DFT results

| Compound | Symmetry | System | Functional | Electron work function [eV] |
|---|---|---|---|---|
| Ge1 Ni1 V1(010) surface | P2_1/m | d_slab = 12.1 Å | DFT (PBEsol) | 4.73 |
| Ga3 Ge2 Ni1 Sc3(10-10) surface | P-62m | d_slab = 22.9 Å | DFT (PBEsol) | 3.55 |
| Hf2TaNbGe2 | Immm | (100) surface, 5.7 Å film | DFT (PBEsol) | 4.14 |
| C1 Ge1(11-20) surface | P-6m2 | d_slab = 4.8 Å | r2SCAN meta-GGA | 4.78 |
| HfNbAg | - | (100) film, about 8 Å thick, with Au for the outermost Ag | vdW-DF-cx | 3.36 |
| CaBe2Ge2-type TbIr2Si2(100) surface | - | d_slab = 6.1 Å | DFT (PBEsol) | 4.25 |
| V2Sn | I4/mmm | (110) surface, 6.9 Å film | DFT (PBEsol) | 4.56 |
| Pt1 Y5 Zn4(101) surface | P4/mmm | d_slab = 6.9 Å | HSE06 hybrid DFT | 3.37 |
| Ge6 Mo2 W1(001) surface | Fmmm | d_slab = 14.0 Å | DFT (PBEsol) | 4.34 |
| As1 Cu1 Ge1 S1(11-20) surface | R3m | d_slab = 5.7 Å | DFT (PBEsol) | 5.16 |
| Ni1 Si1 Ta1(100) surface | Pnma | d_slab = 12.3 Å | r2SCAN meta-GGA | 4.88 |
| Ir3 Ru1(110) surface | P4/mmm | d_slab = 7.6 Å | HSE06 hybrid DFT | 5.60 |
| TiPtAuCu | I-4m2 | (100) surface, 9.7 Å film | HSE06 hybrid DFT | 4.91 |
| Ga5 Ru6 Ta1(010) surface | Cmmm | d_slab = 6.4 Å | DFT (PBEsol) | 4.69 |
| Ni2 Pd3(110) surface | C2/c | d_slab = 8.2 Å | HSE06 hybrid DFT | 4.57 |
| As2 Ni4 Yb1(001) surface | P4_2/mnm | d_slab = 7.4 Å | r2SCAN+rVV10 | 4.32 |
| MgAu2Ga | P63/mmc | (10-10) surface, 11.4 Å film | r2SCAN meta-GGA | 4.21 |
| Cu4 Ru1 Y5(110) surface | P4/mmm | d_slab = 9.6 Å | r2SCAN+SOC | 3.38 |
| Al1 Mg4 Sc5(110) surface | P4/mmm | d_slab = 7.4 Å | r2SCAN meta-GGA | 3.89 |
| ordered PbS0.25Se0.75(010) surface | C2/m | d_slab = 6.4 Å | DFT-LDA | 4.46 |
| Mg1 Ni5 | - | film with its surfaces parallel to the (010) planes, ca. 11 Å thick, outermost nickel exchanged for platinum | PBEsol+SOC | 5.45 |
| Al1 Ru2 W1(110) surface | P4/mmm | d_slab = 8.4 Å | DFT (PBEsol) | 4.89 |
| Ag2 Au1 In1(100) surface | I4/mmm | d_slab = 8.2 Å | HSE06 hybrid DFT | 4.36 |
| Bi2 In1 Se4 | R-3m | isolated sheet, 1-layer-thick film | DFT-LDA | 4.99 |